{"compound": "Mn3P", "space_group": "Cmcm", "system": "under uniaxial strain of -2.4% in the [010] direction", "method": "GGA-PBEsol", "magnetic moment per atom [Bohr magnetons per atom]": 0.35}
{"compound": "Mn2Ni4PtPd", "space_group": "Pmmm", "system": "+1.5% biaxial strain in the (001) plane", "method": "r²SCAN", "near-Fermi-level density of states (DOS, window half-width ≈ 0.2 eV) [states/eV per atom]": 0.548, "spin polarization near E_F [%]": -31.99, "maximum atom-resolved spin moment [μ_B]": 3.869, "ΔE vs. the undeformed cell [meV/atom]": 4.098, "mean in-plane stress (negative in compression) [GPa]": 3.306}
{"compound": "Cs4SrCaMg2Bi4", "space_group": "P1", "method": "r²SCAN", "remark": "doubtful", "orientationally averaged effective hole mass (harmonic average) [m₀]": 1.925}
{"compound": "Co5CuAl6", "space_group": "Cmmm", "method": "BLYP", "calculated E_g [eV]": 0.00}
{"compound": "EuMg2La", "space_group": "Fm-3m", "method": "SOGGA", "average volume per atom [Å3/atom]": 29.9}
{"compound": "Ba2CdBi2", "space_group": "Cmc21", "method": "GGA-PBEsol", "average volume per atom [Å3/atom]": 38.4}
{"compound": "TiCo4Ge3", "space_group": "I4/mmm", "method": "GGA-PBEsol", "near-Fermi-level density of states (DOS, window half-width ≈ 0.2 eV) [states/eV per atom]": 0.911, "spin polarization near E_F [%]": -47.35, "Hill shear modulus [GPa]": 30.19, "Hill-averaged Young's modulus [GPa]": 85.85, "elastic stiffness constant C11 [GPa]": 267.2, "elastic stiffness constant C12 [GPa]": 119.5}
{"compound": "ordered Sn0.5Ge0.25Si0.25", "space_group": "I-42d", "method": "r2SCANh", "calculated E_g [eV]": 0.71}